formula & space group & theory & long-wavelength refractive index & high-frequency dielectric constant ε_∞ & n at 589 nm & double refraction at long wavelengths & birefringence (λ = 589 nm) & Abbe no. \\
\hline
Cu1 Fe1 O5 Ra1 Y1 & P4mm & r²SCAN+U shifted to the HSE06 gap & 2.20 & 4.82 & 2.34 & 0.271 & 0.407 & 8.5 \\